Computed values

the reaction PtO(cod)* → PtO* + cod* on Pt(111) (cod: 1,5-cyclooctadiene) was studied in rev-vdW-DF2 (remark: a much lower path may exist; DFT didn't follow the whole path), where its Pt-C distance in the transition state (breaking bond) equals 2.87 Å, its magnitude of the transition state's imaginary frequency (rigid slab) equals 114 cm-1, its net Bader charge on the adsorbate in the transition state equals -0.06 e and its zero-point correction to the forward barrier equals -0.10 eV.